Computed values

Q: What does transition-state theory on rev-vdW-DF2//r2SCAN+rVV10 give for the reaction MoO2Cl2 → MoOCl2* + O* at a full inhibitor layer of (dimethylamino)dimethyl(octyl)silane (bound by SiMe2(nOct)(NMe2) → SiC12H28N* + ½ H2; 2.6 per nm²) on bare (110) face of molybdenum (10 Pa gas pressure, 1.54 nm² cell) (remark: not checked against measurements; from a constrained structure, not a true saddle; the top may be a constrained point on the way into the layer; with estimated vibrations)?
A: The log10 of the reaction probability per impingement at T = 400 °C is -3.5.

Q: What does transition-state theory on r2SCAN+rVV10 give for the reaction [C5H7O2]* + Ru(cymene)(chd) → [C5H7O2]Ru(cymene)* + chd (Ru(cymene)(chd) = (1,3-cyclohexadiene)(p-cymene)ruthenium) at a full inhibitor layer of acetylacetone (enol) (bound by Hacac → C5H7O2* + ½ H2; 3.4 per nm²) on bare TiN(100) slab (10 Pa gas pressure, 1.78 nm² cell) (remark: not checked against measurements; from a constrained structure, not a true saddle; with estimated vibrations)?
A: The log10 of the reaction probability per impingement at T = 250 °C is -52.1.